Calculated properties

optB86b-vdW gives parallel bilayer GaSe (lower)/CdCl$_2$ (upper) under interlayer sliding (initial stacking AbbA BcA, final stacking AbbA CaB) (stacking notation starts at the bottom, capitals mark anions, common in-plane lattice imposed on the layers) (remark: not checked against measurements; sensitive to the choice of valence shells) an interlayer binding energy (in AbbA CaB stacking) of 16.87 meV/Å², a sliding barrier (out of AbbA CaB stacking) of 13.88 meV per unit cell, a sliding barrier per area (out of AbbA CaB stacking) of 1.117 meV/Å², a sliding barrier (out of AbbA BcA stacking) of 12.79 meV per unit cell and a peak interlayer shear stress (out of AbbA CaB stacking) of 259 MPa.